First-principles data

ScNi₄Ga (F4̄3m, No. 216), substitutional Au on the Ni site, 1 in 16 by vdW-DF-cx -> electronic DOS in a window of about ±0.4 eV centered on the Fermi energy 0.771 states/eV per atom
FeRhSe2 (P-4m2) by SG4 -> electronic DOS in a window of about ±0.4 eV centered on the Fermi energy 0.667 states/eV per atom
CaFeNiSi₂ (I4̄m2, No. 119), substitutional Mo on the Fe site, 1 in 5 by HSE12s -> electronic DOS in a window of about ±0.4 eV centered on the Fermi energy 0.296 states/eV per atom
Sr₂Pd₃InGe₄ (C222, No. 21) by PBEsol -> electronic DOS in a window of about ±0.4 eV centered on the Fermi energy 0.423 states/eV per atom
AgTeF₆ (P3̄1c, No. 163), substitutional Se on the Te site, 1 in 4 by PBEsol -> electronic DOS in a window of about ±0.4 eV centered on the Fermi energy 0.194 states/eV per atom
Y₃O (R3̄c, No. 167), substitutional P on the O site, 1 in 8 by PBEsol -> electronic DOS in a window of about ±0.4 eV centered on the Fermi energy 1.091 states/eV per atom
Zr₃Ni₄Si₄ (Immm, No. 71), substitutional Ti on the Zr site (12-fold site), 1 in 9 by PBEsol -> electronic DOS in a window of about ±0.4 eV centered on the Fermi energy 0.432 states/eV per atom
IrIn₆Se₂S (P1, No. 1) by HSE06 -> electronic DOS in a window of about ±0.4 eV centered on the Fermi energy 0.173 states/eV per atom
Sc₃Cu₂Zn₃ (P6̄2m, No. 189), substitutional Ga on the Zn site, 1 in 9 by vdW-DF-C09 -> electronic DOS in a window of about ±0.4 eV centered on the Fermi energy 0.792 states/eV per atom
Ti₈Al₂CN₅ (P3̄m1, No. 164), substitutional Zn on the Al site, 25% Zn by HSEsol -> electronic DOS in a window of about ±0.4 eV centered on the Fermi energy 0.278 states/eV per atom
Co4GaSe8 (I-4m2) by optPBE-vdW -> electronic DOS in a window of about ±0.4 eV centered on the Fermi energy 0.607 states/eV per atom
Cu₃Si₂ (R3̄m, No. 166), neutral Si-on-Cu antisite defect (next to 6 Cu and 6 Si), 35-atom cell by vdW-DF3-opt2 -> electronic DOS in a window of about ±0.4 eV centered on the Fermi energy 0.276 states/eV per atom
Zr₃MoVRuSi₃ (Pm, No. 6) by r2SCAN -> electronic DOS in a window of about ±0.4 eV centered on the Fermi energy 0.494 states/eV per atom, spin polarization near EF -28.63 %, max. atomic spin moment ms 1.799 Bohr magnetons, ΔE_mix vs. Amm2 Zr₃MoRu₂Si₃ and Amm2 Zr₃MoV₂Si₃ 15.35 meV atom⁻¹
Pd₅SnSi (P4/mmm, No. 123), neutral missing Pd atom (12-fold site), 28-atom cell by r2SCAN+rVV10 -> electronic DOS in a window of about ±0.4 eV centered on the Fermi energy 0.234 states/eV per atom
Ca₂FeIrO₆ (C2/m, No. 12) by HSE06 (remark: not the ground state) -> electronic DOS in a window of about ±0.4 eV centered on the Fermi energy 0.061 states/eV per atom, spin polarization near EF -40.12 %, max. atomic spin moment ms 4.112 Bohr magnetons
ScPdAuAg (I4̄m2, No. 119) by BEEF-vdW -> electronic DOS in a window of about ±0.4 eV centered on the Fermi energy 0.427 states/eV per atom
A15 V₃Al by MS0 -> electronic DOS in a window of about ±0.4 eV centered on the Fermi energy 1.207 states/eV per atom, spin polarization near EF -10.93 %, max. atomic spin moment ms 0.422 Bohr magnetons
ordered Zr₀.₇₅Ti₀.₂₅Se₃ (Cm, No. 8) by rev-vdW-DF2 -> electronic DOS in a window of about ±0.4 eV centered on the Fermi energy 0.151 states/eV per atom, ΔE_mix vs. P21/m ZrSe₃ and P21/m TiSe₃ 7.393 meV atom⁻¹
Sc₄GeN₃ (P6₃/mmc, No. 194) by r2SCAN -> electronic DOS in a window of about ±0.4 eV centered on the Fermi energy 0.181 states/eV per atom
Sr₄CaB₃N₆ (Im3̄m, No. 229) by r2SCAN+D4 -> electronic DOS in a window of about ±0.4 eV centered on the Fermi energy 0.403 states/eV per atom
Y₄CNS₂ (P2/m, No. 10) by OFR2 -> electronic DOS in a window of about ±0.4 eV centered on the Fermi energy 0.236 states/eV per atom
SrCa₂LaIr (P2/m, No. 10), substitutional Rh on the Ir site, 1 in 6 by HSEsol -> electronic DOS in a window of about ±0.4 eV centered on the Fermi energy 0.621 states/eV per atom
TiNb₄C₄ (I4/m, No. 87), neutral missing Ti atom, 36-atom cell by BEEF-vdW -> electronic DOS in a window of about ±0.4 eV centered on the Fermi energy 0.350 states/eV per atom
CaMg₆In₄ (P6̄m2, No. 187) by SCAN+rVV10 -> electronic DOS in a window of about ±0.4 eV centered on the Fermi energy 0.355 states/eV per atom
CaCo₄Cu₃O₁₂ (Im3̄, No. 204), substitutional Ti on the Co site, 1 in 8 by r2SCAN -> electronic DOS in a window of about ±0.4 eV centered on the Fermi energy 0.297 states/eV per atom, spin polarization near EF 11.68 %, total spin moment ms of the cell 7 Bohr magnetons, max. atomic spin moment ms 1.864 Bohr magnetons
A15 V₃Pt by r2SCAN+SOC -> electronic DOS in a window of about ±0.4 eV centered on the Fermi energy 1.136 states/eV per atom
Y₄Rh₃Pd (P4/mmm, No. 123), neutral missing Pd atom, 32-atom cell by r2SCAN+SOC -> electronic DOS in a window of about ±0.4 eV centered on the Fermi energy 0.498 states/eV per atom
Ca2Ru2O7 (Fd-3m), Re substituting for Ru, 1 in 8 by PBEsol (remark: doubtful: two programs disagree under PBEsol) -> electronic DOS in a window of about ±0.4 eV centered on the Fermi energy 0.493 states/eV per atom, total spin moment ms of the cell 0.993 Bohr magnetons, max. atomic spin moment ms 0.822 Bohr magnetons
Ca₂TiRh₄As₃ (P4̄m2, No. 115), substitutional Sb on the As site (4-fold site), 1 in 9 by HSE06 -> electronic DOS in a window of about ±0.4 eV centered on the Fermi energy 0.428 states/eV per atom
Ba₃Hf₂VO₉ (P3̄m1, No. 164), neutral missing O atom (next to 2 Hf), 30-atom cell by HSE06 (remark: doubtful) -> electronic DOS in a window of about ±0.4 eV centered on the Fermi energy 0.129 states/eV per atom
Cu₂ZnSnSe₃Te (Cm, No. 8), substitutional Mg on the Zn site, 1 in 4 by r2SCAN -> electronic DOS in a window of about ±0.4 eV centered on the Fermi energy 0.126 states/eV per atom
Sc₂CrIr₅B₂ (P4/mbm, No. 127), substitutional Mo on the Cr site, 1 in 4 by r2SCAN -> electronic DOS in a window of about ±0.4 eV centered on the Fermi energy 0.370 states/eV per atom, spin polarization near EF 44.17 %, total spin moment ms of the cell 9.836 Bohr magnetons, max. atomic spin moment ms 3.074 Bohr magnetons